First-principles data

* Mg7Sn2Te3 (R3m): DFT-r2SCAN mean atomic volume 30.2 Å3/atom
* BaSrI4 (P-6): r2SCAN+rVV10 mean atomic volume 39.2 Å3/atom
* WSeS (tungsten sulfoselenide) (R3m): vdW-DF-cx mean atomic volume 18.8 Å3/atom
* RhRuO4 (I41md): DFT-r2SCAN mean atomic volume 10.4 Å3/atom
* K2Ag3InTe4 (P42/nnm): HSEsol mean atomic volume 30.1 Å3/atom
* Cs3MnO4 (P21/m): r2SCAN+U mean atomic volume 22.9 Å3/atom
* Cs2Se (cesium selenide) (Fm-3m): r2SCAN+rVV10 mean atomic volume 48.5 Å3/atom
* NaLiSb2O6 (C2/m): DFT-HSE06 mean atomic volume 13.8 Å3/atom
* Na3LiLaBr5 (R3m): HSEsol mean atomic volume 24.8 Å3/atom
* Li4CaBi2 (R-3m): DFT-PBE mean atomic volume 23.4 Å3/atom
* cubic perovskite rubidium lead fluoride (Pm-3m): DFT-r2SCAN mean atomic volume 22.1 Å3/atom
* Fe3TiO6 (Cm): r2SCAN+U mean atomic volume 10.6 Å3/atom